DFT results

formula; symmetry; theory; remark; result
KRbS; P42/mmc; LDA; doubtful: it includes the strain energy of another functional's geometry; formation energy -1.1 eV/atom
V6AlZn; Pm-3; AM05; -; density of states within about 0.2 eV of the Fermi level 1.883 states/eV per atom
HfZrO4; Pmmn; r²SCAN; -; volume 11 Å³/atom
tetragonal YC2; I4/mmm; rev-vdW-DF2; -; "density of states within about 0.2 eV of the Fermi level 0.257 states/eV per atom; mean Fermi velocity 9.275 10⁵ m/s"